Computed values

MgCd3Se2S2 (Cmm2)
functional: HISS
remark: doubtful: it includes the strain energy of another functional's geometry
alloy formation enthalpy from the P-43m parent compounds MgCd3S4 and MgCd3Se4: 6.673 meV atom⁻¹